Simulation summary

Compound, Symmetry, Case, Theory, Cell volume per atom [Å³ per atom]
Hf₂ZrSe₄Te₂, No. 164, (0001)-plane biaxial strain: +1.5%, SCAN+rVV10, 27.7